DFT results

Formula & Symmetry & Functional & Result \\
\hline
PbAg$_{2}$SrCl$_{8}$ & No. 2 & r²SCAN+rVV10 & shortest Ag–Cl bond length 2.45 Å; shortest Pb–Cl bond length 3.00 Å; shortest Sr–Cl bond length 3.00 Å \\
Cu$_{2}$Pt$_{3}$Rh & No. 123 & DFT (r2SCAN) & shortest Pt–Cu bond length 2.64 Å; shortest Rh–Pt bond length 2.74 Å \\